LDA gives cesium rubidium copper antimonide (Cs₄RbCuSb₂) in R3̄m, no. 166 (ε = +2% along [11̄00], all other strain components zero) (remark: doubtful: the gap is so narrow that the bands may be inverted) an electron effective mass of 0.16 m_e.
r²SCAN+D3(BJ) predicts that C₁₄H₁₂N₂O₄ in P1̄, no. 2 ((001)-plane biaxial strain: -0.8%) (remark: doubtful: the cell may not be fully relaxed) has an electron effective mass of 3.39 m_e.
r²SCAN+rVV10 predicts that Pb3CdS2Se2 in R3m (-2.25% biaxial strain in the (11-20) plane, other dimensions held) (remark: doubtful) has an electron effective mass of 0.24 m_e.
vdW-DF-cx predicts that SAsF₃ in Pnma, no. 62 has an electron effective mass of 1.82 m_e.
rev-vdW-DF2 predicts that TeI4 in I41/amd (+2.25% uniaxial strain along [001]) has an electron effective mass of 1.08 m_e.
HSEsol gives hafnium tin oxide (HfSnO₄) in Pm, no. 6 (remark: doubtful: the cells may differ in a second way, such as a distortion that only some of them made, so their differences needn't come from the stated change) an electron effective mass of 0.33 m_e.
LDA gives Pb₂SeTe in Cm, no. 8 (remark: doubtful: the gap is so narrow that the bands may be inverted) an electron effective mass of 0.11 m_e.
PBEsol predicts that BaCdNH in P6₃mc, no. 186 has an electron effective mass of 0.24 m_e.
r2SCAN gives BaSrGeAs₂ in P2₁, no. 4 (+1.5% (001) biaxial strain, out-of-plane dimension fixed) an electron effective mass of 0.54 m_e.
SOGGA gives Sr₅Se₄Te in I4/m, no. 87 (remark: doubtful) an electron effective mass of 0.36 m_e.
GLLB-SC predicts that Sc₂S₂Te in Immm, no. 71 (+3% (001) biaxial strain, out-of-plane dimension fixed) has an electron effective mass of 0.81 m_e.
rMGGAC gives cesium sodium antimonide (CsNa₂Sb) in R3̄m, no. 166 an electron effective mass of 0.25 m_e.
r²SCAN+D3(BJ) gives C2N2 in Pbca (at 0.5 GPa) an electron effective mass of 1.93 m_e.
r²SCAN+D3(BJ) predicts that C₃H₆O in P2₁/c, no. 14 (external pressure of 1.5 GPa) (remark: doubtful) has an electron effective mass of 2.91 m_e.
LAK predicts that Al₃GaNPAs₂ in Cm, no. 8 has an electron effective mass of 0.23 m_e.
HSE06+D3(BJ) predicts that C₂I₄O₂Pt₂ in C2/c, no. 15 ((001)-plane biaxial strain: -2.25%) (remark: doubtful) has an electron effective mass of 1.84 m_e.
rVV10 predicts that HgInTeI in P3m1 (+0.8% biaxial strain in the (0001) plane) has an electron effective mass of 0.17 m_e.
r²SCAN+D3(BJ) gives phosphorus oxybromide in Aem2, no. 39 an electron effective mass of 1.46 m_e.
LDA predicts that Ge2N2O in Cmc21 has an electron effective mass of 0.32 m_e.
WC predicts that Au2HgSiS3Se in Cm has an electron effective mass of 0.39 m_e.
LDA predicts that zinc indium aluminum sulfide (Zn₃InAlS₆) in R3, no. 146 has an electron effective mass of 0.22 m_e.
r²SCAN+D3(BJ) predicts that C₆H₆I₂N₂O in P1̄, no. 2 has an electron effective mass of 2.66 m_e.
SCAN+rVV10 predicts that C6H8O4 in P1 (+1.2% biaxial strain in the (010) plane) (remark: doubtful) has an electron effective mass of 2.72 m_e.
PBEsol gives TaNbO5 in Pm (+2.4% biaxial strain in the (001) plane) (remark: doubtful) an electron effective mass of 0.43 m_e.
PBEsol predicts that Pb₃HfTiMnO₉ in P3m1, no. 156 has an electron effective mass of 0.75 m_e.
PBEsol+U predicts that cubic spinel zinc gallate (ε = +1.6% along [001], all other strain components zero) has an electron effective mass of 0.23 m_e.
optB88-vdW predicts that C₁₀H₆O₆ in C2/c, no. 15 (external pressure of 1.5 GPa) has an electron effective mass of 2.75 m_e.
GLLB-SC predicts that Mg₂SiS₄ in P3̄m1, no. 164 has an electron effective mass of 0.37 m_e.
MS-B86bl predicts that Cd₂Be₄Se₃Te₃ in P3m1, no. 156 has an electron effective mass of 0.19 m_e.
LDA predicts that C16H8N2 in P-1 (at 2 GPa) has an electron effective mass of 1.76 m_e.
mBJ predicts that CsRbLi2SnO4 in P-1 has an electron effective mass of 0.61 m_e.
PBEsol predicts that Cd₂As₃I in C2/c, no. 15 ((010)-plane biaxial strain: -1%) has an electron effective mass of 0.24 m_e.